| crystal | functional | remark | highest occupied level relative to the bulk valence band maximum [eV] | lowest empty level relative to the bulk conduction band minimum [eV] |
|---|---|---|---|---|
| Σ33 (714)[11-2] symmetric tilt grain boundary in diamond-cubic Si | DFT-r2SCAN | from thin grains and few k-points, so it can be tenths of an eV off; may depend on the cell's size | -0.04 | 0.17 |